According to r²SCAN+rVV10, the reaction MoO2Br2 → MoO2Br* + Br* on bare W(110) surface (A = 1.13 nm² per cell) (remark: this method missed its lab check on barriers; a higher saddle may lie on the way; the saddle may be that of another motion) has a ΔE‡ relative to the separated reactants of -5.56 eV and a largest step barrier relative to a minimum on the path of 0.27 eV.

At the transition-state theory on rev-vdW-DF2//r²SCAN+rVV10 level, the reaction Ru(tmm)(CO)3 → Ru(tmm)(CO)3* (between the inhibitors; Ru(tmm)(CO)3 = tricarbonyl(trimethylenemethane)ruthenium) at a full inhibitor layer of (dimethylamino)dimethyl(octyl)silane (bound by SiMe2(nOct)(NMe2) → SiC12H28N* + ½ H2; 1.9 per nm²), less one molecule per cell, on bare Ru(0001) (1.57 nm² cell, gas at 10 Pa) (remark: not checked against measurements; from a constrained structure, not a true saddle; the reference layer relaxed to a lower form; the top may be a constrained point on the way into the layer; with estimated vibrations) shows a log10 of the net rate per site in s⁻¹ at 150 °C, ignoring competing reactions of 1.0, a log10 of the net rate per site in s⁻¹ at 250 °C, ignoring competing reactions of 0.7 and a log10 of the net rate per site in s⁻¹ at 350 °C, ignoring competing reactions of 0.4.

At the transition-state theory on optB88-vdW//r²SCAN+rVV10 level, the reaction O-H* + HfCp(NMe2)3 → O-Hf(C5H5)(NMe2)2* + HNMe2 (HfCp(NMe2)3 = (cyclopentadienyl)tris(dimethylamido)hafnium) at a full inhibitor layer of (dimethylamino)dimethyl(octyl)silane (bound by SiMe2(nOct)(NMe2) + H* → SiC10H23* + C2H7N; 2.8 per nm²) on amorphous SiO2 with 4.1 OH per nm² (1.45 nm² cell, gas at 10 Pa) (remark: not checked against measurements; from a constrained structure, not a true saddle; one patch of a glass that a learned potential made; the slab has a lower form; with estimated vibrations) shows a log10(k/s⁻¹) from the adsorbed state at 250 °C of -38.5.

At the transition-state theory on optB88-vdW//r²SCAN+rVV10 level, the reaction Ru(tmm)(CO)2* + H2 → RuH(CO)2(tmm·H)* (and then RuC6H8O2 leaves to the gas) on amorphous HfO2 with 6.7 OH per nm², carrying the product of Ru(tmm)(CO)3 → Ru(tmm)(CO)2* + CO (in-plane cell area 1.19 nm², pressure of the gas 10 Pa) (remark: not checked against measurements; one patch of a glass that a learned potential made) shows a log10(k/s⁻¹) from the adsorbed state at 250 °C of 5.2.

According to transition-state theory on r²SCAN+rVV10, the reaction Mo(CO)6 → Mo(CO)5* + CO* at a full inhibitor layer of 1,2,4-triazole (bound by triazole → C2H2N3* + ½ H2; 5.6 per nm²), less one molecule per cell, on clean TiN(100) (in-plane cell area 1.78 nm², pressure of the gas 10 Pa) (remark: not checked against measurements; from a constrained structure, not a true saddle; its electronic state is in doubt; the final products' energy is unknown; with estimated vibrations) has a log10 of the net rate per site in s⁻¹ at 150 °C, ignoring competing reactions of -41.9, a log10 of the net rate per site in s⁻¹ at 250 °C, ignoring competing reactions of -34.3 and a log10 of the net rate per site in s⁻¹ at 350 °C, ignoring competing reactions of -29.1.

According to r²SCAN+rVV10, RuO4 adsorbed on a full inhibitor layer of butyltrihydroxysilane (bound by Si(nBu)(OH)3 → SiC4H11O3* + ½ H2; 5.4 per nm²) on bare Cu(111) (1.48 nm² cell) (remark: not checked against measurements; the reference layer relaxed to a lower form) has a molecular ΔE_ads (negative for binding) of -0.57 eV.